## rhombohedral lutetium bismuth telluride (Lu2BiTe) in R-3m
r2SCAN results
lowest ω_opt(Γ) (< 0 if imaginary): 73.66 cm⁻¹